Simulation summary

Formula & Space group & Case & Theory & Remark & Total magnetization of the cell [Bohr magnetons] & Largest local magnetic moment (spin contribution) [Bohr magnetons] \\
\hline
zinc blende CdS & - & zirconium replacing cadmium (ZrCd), 1 out of 16 & r2SCAN+D3(BJ) & doubtful: the moment doesn't fit the electron count, so bands are partly filled on this k-mesh & 1.279 & 0.721 \\
Br₃CsPb & R-3c, No. 167 & bismuth replacing lead (BiPb), 1 out of 6 & r2SCAN+rVV10 & doubtful & 0.333 & 0.142 \\
FrO₃Sb & P-1, No. 2 & neutral antimony vacancy (VSb), supercell size: 30 atoms & DFT-r2SCAN & doubtful: the cell isn't fully relaxed & 5 & 0.738 \\
Mg₄O₇Zn₃ & Imm2, No. 44 & nitrogen replacing oxygen (NO) (site 4 of 7), N doping level: 14.3% & optB86b-vdW+U & doubtful & 0.440 & 0.161 \\